We ran rev-vdW-DF2 on HfZr2Se3Te3 (P3m1) and found that its formation energy per atom is -1.2 eV/atom.

When Pt4Al3Sn5 (P-43m) is calculated with TPSS (remark: doubtful: it includes the strain energy of another functional's geometry), the formation energy per atom is -0.6 eV/atom.